First-principles data

| Compound | Case | Functional | Remark | Result |
|---|---|---|---|---|
| amorphous In2O3 | In atom (bonded to 6 O; 3.21 Å from the defect) at interstitial H (charge +1; as a hydroxyl; nearest metals In at 2.5 Å, In at 2.5 Å, In at 2.7 Å, In at 2.8 Å and In at 2.9 Å) | r2SCAN meta-GGA | such values missed their lab check, which had only other elements; a learned potential made the glass; the sign means little, as η is near 1 | quadrupole coupling constant C_Q of ¹¹⁵In -118 MHz; EFG asymmetry parameter η 0.91 |
| low-density a-InGaZnO4 (ρ = 4.75 g/cm³) | In atom (bonded to 5 O; 3.65 Å from the defect) at an O vacancy (charge 0; the missing O was bonded to 3 In; nearest metals In at 1.9 Å, In at 2.0 Å, In at 3.0 Å, Zn at 3.3 Å and In at 3.6 Å) | LAK on r2SCAN geometries | such values missed their lab check, which had only other elements; a learned potential made the glass | quadrupole coupling constant C_Q of ¹¹⁵In 266 MHz |
| In-Ga-Zn oxide (amorphous, 5:1:6 metal atomic ratio) | In atom (bonded to 5 O at 2.07 to 2.20 Å), defect-free, quenched sample 2 | r2SCAN with semicore states | such values missed their lab check, which had only other elements; a learned potential made the glass | quadrupole coupling constant C_Q of ¹¹⁵In 234 MHz |
| In-Ga-Zn oxide (amorphous, 1:1:2 metal atomic ratio) | In atom (bonded to 5 O; 3.95 Å from the defect) at interstitial H (charge -1; as a hydroxyl; nearest metals Zn at 2.3 Å, Zn at 2.4 Å, In at 2.5 Å, Ga at 2.6 Å and Ga at 2.8 Å) | HSE06 on r2SCAN geometries | such values missed their lab check, which had only other elements; a learned potential made the glass; it may ionize in a larger cell; metals trap two of the electrons, and in HSE06 such forms are almost never as stable as charge +1; the sign means little, as η is near 1 | quadrupole coupling constant C_Q of ¹¹⁵In -141 MHz |
| amorphous In-Ga-Zn oxide (In:Ga:Zn = 3:1:1) | In atom (with a share of the trapped electrons; neighbours O at 2.16, 2.17, 2.23 and 2.28 Å; nearest metal In at 2.88 Å; 1.66 Å from the defect) at an O vacancy (charge 0; the missing O was bonded to 3 In; nearest metals In at 1.7 Å, In at 1.8 Å, In at 2.2 Å, In at 3.2 Å and Ga at 3.6 Å) | HSE06 on r2SCAN geometries | such values missed their lab check, which had only other elements; a learned potential made the glass | quadrupole coupling constant C_Q of ¹¹⁵In 138 MHz; EFG asymmetry parameter η 0.53 |
| amorphous In-Ga-Zn oxide (In:Ga:Zn = 4:1:1) | In atom (with a share of the trapped electrons; neighbours O at 2.15, 2.20, 2.26, 2.37 and 2.51 Å; nearest metal Ga at 2.81 Å; 1.71 Å from the defect) at an O vacancy holding one H (charge -1; as H on metal; the missing O was bonded to 3 In and 1 Zn; nearest metals Ga at 1.7 Å, In at 1.7 Å, In at 2.5 Å, In at 2.9 Å and Zn at 3.2 Å) | r2SCAN meta-GGA | such values missed their lab check, which had only other elements; a learned potential made the glass; metals trap two of the electrons, and in HSE06 such forms are almost never as stable as charge +1 | quadrupole coupling constant C_Q of ¹¹⁵In -190 MHz; EFG asymmetry parameter η 0.32 |
| In-Ga-Zn oxide (amorphous, 4:2:3 metal atomic ratio) | In atom (bonded to 6 O at 2.12 to 2.22 Å), defect-free, quenched sample 6 | HSE06 on r2SCAN geometries | such values missed their lab check, which had only other elements; a learned potential made the glass | quadrupole coupling constant C_Q of ¹¹⁵In 117 MHz |
| amorphous In-Ga oxide (In:Ga = 3:1) | In atom (bonded to 6 O at 2.09 to 2.30 Å), defect-free, quenched sample 2 | HSE06 on r2SCAN geometries | such values missed their lab check, which had only other elements; a learned potential made the glass | quadrupole coupling constant C_Q of ¹¹⁵In 257 MHz |
| In-Ga-Zn oxide (amorphous, 3:1:2 metal atomic ratio) | In atom (bonded to 5 O; 3.81 Å from the defect) at interstitial H (charge -1; as H on metal; nearest metals In at 1.7 Å, Ga at 1.9 Å, Zn at 2.9 Å, Ga at 3.0 Å and Ga at 3.2 Å) | r2SCAN meta-GGA | such values missed their lab check, which had only other elements; a learned potential made the glass; usually not the lowest form at this charge | quadrupole coupling constant C_Q of ¹¹⁵In -135 MHz; EFG asymmetry parameter η 0.44 |
| In-Ga-Zn oxide (amorphous, 2:1:1 metal atomic ratio) | In atom (bonded to 6 O; to 5 O without the defect; 3.74 Å from the defect) at interstitial H (charge -1; as H on metal; nearest metals Zn at 1.7 Å, In at 1.9 Å, In at 2.6 Å, Zn at 2.7 Å and In at 3.0 Å) | HSE06 on r2SCAN geometries | such values missed their lab check, which had only other elements; a learned potential made the glass; usually not the lowest form at this charge | quadrupole coupling constant C_Q of ¹¹⁵In -219 MHz |
| In-Ga-Zn oxide (amorphous, 10:1:1 metal atomic ratio) | In atom (bonded to 6 O at 2.15 to 2.26 Å), defect-free, quenched sample 3 | r2SCAN meta-GGA | such values missed their lab check, which had only other elements; a learned potential made the glass | quadrupole coupling constant C_Q of ¹¹⁵In -132 MHz; EFG asymmetry parameter η 0.86 |
| In-Ga-Zn oxide (amorphous, 5:1:3 metal atomic ratio) | In atom (bonded to 6 O; 2.58 Å from the defect) at an O vacancy (charge +2; the missing O was bonded to 1 In, 1 Ga and 2 Zn; nearest metals Zn at 2.0 Å, Zn at 2.3 Å, In at 2.6 Å, Ga at 2.9 Å and Ga at 3.2 Å) | r2SCAN meta-GGA | such values missed their lab check, which had only other elements; a learned potential made the glass; includes a lasting rearrangement of the glass | quadrupole coupling constant C_Q of ¹¹⁵In 206 MHz; EFG asymmetry parameter η 0.42 |
| In-Ga-Zn oxide (amorphous, 1:1:4 metal atomic ratio) | In atom (bonded to 5 O; 3.19 Å from the defect) at an O vacancy holding one H (charge +1; as H on metal; the missing O was bonded to 1 In, 1 Ga and 1 Zn; nearest metals In at 1.8 Å, Zn at 2.5 Å, Ga at 2.6 Å, In at 3.2 Å and Zn at 3.4 Å) | HSE06 on r2SCAN geometries | such values missed their lab check, which had only other elements; a learned potential made the glass | quadrupole coupling constant C_Q of ¹¹⁵In -316 MHz |
| a-In-Zn-O (cation ratio In:Zn = 1:2) | In atom (bonded to 6 O at 2.11 to 2.36 Å), defect-free, quenched sample 1 | r2SCAN meta-GGA | such values missed their lab check, which had only other elements; a learned potential made the glass | quadrupole coupling constant C_Q of ¹¹⁵In 269 MHz; EFG asymmetry parameter η 0.55 |